r²SCAN gives SrNiIrZn (No. 160) a ρλ along the worst axis of 55.4 ×10⁻¹⁶ Ω m².

r²SCAN gives PtInGe (R-3m) a ρλ along the worst axis of 12.9 ×10⁻¹⁶ Ω m².

r²SCAN predicts that La2RhIrGe4 (No. 38) has a ρλ along the worst axis of 53.6 ×10⁻¹⁶ Ω m².

r²SCAN predicts that NpPt (No. 63) has a ρλ along the worst axis of 19.6 ×10⁻¹⁶ Ω m².

r²SCAN gives La2Mn2Si2N (No. 12) a ρλ along the worst axis of 103 ×10⁻¹⁶ Ω m².

r²SCAN predicts that Ti3VC2 (No. 74) has a ρλ along the worst axis of 18.8 ×10⁻¹⁶ Ω m².

r2SCAN+rVV10 predicts that Y4CO (No. 10) has a ρλ along the worst axis of 26.1 ×10⁻¹⁶ Ω m².

r²SCAN predicts that Pt2InGe2 (No. 12) has a ρλ along the worst axis of 22.4 ×10⁻¹⁶ Ω m².

r²SCAN gives Ca2AlSi (No. 11) a ρλ along the worst axis of 52.4 ×10⁻¹⁶ Ω m².

r²SCAN predicts that TiCuGa (No. 71) has a ρλ along the worst axis of 32.8 ×10⁻¹⁶ Ω m².

r²SCAN gives Y2Pt6Ge (C2/m) a ρλ along the worst axis of 23.9 ×10⁻¹⁶ Ω m².

r²SCAN predicts that LaAgSi2 (No. 11) has a ρλ along the worst axis of 59.5 ×10⁻¹⁶ Ω m².

r²SCAN predicts that Ti4MoBi (No. 12) has a ρλ along the worst axis of 42.1 ×10⁻¹⁶ Ω m².

r²SCAN predicts that SrRh4In2Ge4 (No. 121) has a ρλ along the worst axis of 127 ×10⁻¹⁶ Ω m².

r²SCAN predicts that LaEuPd2As2 (P-3m1) has a ρλ along the worst axis of 337 ×10⁻¹⁶ Ω m².

r2SCAN+rVV10 gives Y4GaTe2Se (No. 10) a ρλ along the worst axis of 30.3 ×10⁻¹⁶ Ω m².

r²SCAN gives BaPdZnGa2 (No. 119) a ρλ along the worst axis of 24.3 ×10⁻¹⁶ Ω m².

r²SCAN gives CaPd6Sn4 (No. 187) a ρλ along the worst axis of 26.3 ×10⁻¹⁶ Ω m².

r2SCAN+rVV10 predicts that AgBiSbS4 (No. 74) has a ρλ along the worst axis of 43.2 ×10⁻¹⁶ Ω m².

r²SCAN gives Ag8Zn (No. 139) a ρλ along the worst axis of 10.2 ×10⁻¹⁶ Ω m².

r2SCAN+rVV10 predicts that TaPtSe5 (No. 63) has a ρλ along the worst axis of 552 ×10⁻¹⁶ Ω m².

r2SCAN+rVV10 predicts that Sn2Sb (No. 139) has a ρλ along the worst axis of 13.3 ×10⁻¹⁶ Ω m².

r2SCAN+rVV10 gives AuSb3Se3 (No. 11) a ρλ along the worst axis of 25.1 ×10⁻¹⁶ Ω m².

r²SCAN predicts that MgAgSn (No. 139) has a ρλ along the worst axis of 12.6 ×10⁻¹⁶ Ω m².